| Compound | Symmetry | Case | Method | Remark | Isotropic ¹⁷⁷Hf hyperfine coupling a [MHz] | Axial ¹⁷⁷Hf hyperfine coupling b (A∥ = a + 2b) [MHz] |
|---|---|---|---|---|---|---|
| HfO2 | Pca21, #29 | O-site vacancy, charge -1, spin 1/2, on the O site with 4 Hf at a mean 2.18 Å, about C1 symmetry, nucleus: Hf with 7 O at 2.03 to 2.26 Å, 5.86 Å from the atom with the most spin | DD-PBE0 on HSE06 geometries | hardly checked against measurements for such a metal; the electron may be partly the host's own; the orbital term is left out, and may be large; the isotropic part lacks core polarization | 10.5 | 0.41 |